Calculated properties

r²SCAN predicts that tetragonal Zr2RhAu3 (space group P4mm) has a G of 36 GPa and a Young's modulus of 100 GPa. r²SCAN gives kesterite Ag2ZnSnS4 a G of 17 GPa and a Young's modulus of 47 GPa. r2SCAN+rVV10 gives Sn3SbSe6 (space group P21/m) a G of 13 GPa and a Young's modulus of 34 GPa. r²SCAN gives hexagonal Ni2ZrGe (space group P6_3/mmc) a G of 85 GPa and a Young's modulus of 221 GPa. r²SCAN gives triclinic Zr15IrO32 (space group P1) a G of 84 GPa and a Young's modulus of 224 GPa. r²SCAN gives monoclinic MgZn2(AsO4)2 (space group P2_1/c) a G of 33 GPa and a Young's modulus of 86 GPa. r²SCAN gives Ca3GaN3 (space group P21/c) a G of 48 GPa and a Young's modulus of 124 GPa. r²SCAN gives In4SnO8 (space group C2/m) a G of 40 GPa and a Young's modulus of 103 GPa. r²SCAN gives monoclinic Fe5Ni6Si (space group C2/m) a G of 83 GPa and a Young's modulus of 219 GPa. r²SCAN predicts that La3Pt8Ga3 (space group C2/m) has a G of 36 GPa and a Young's modulus of 99 GPa. r2SCAN+rVV10 predicts that rhombohedral Mg2SeS (space group R-3m) has a G of 53 GPa and a Young's modulus of 128 GPa. r²SCAN predicts that trigonal InSiTe3 (space group P-31m) has a G of 12 GPa and a Young's modulus of 30 GPa.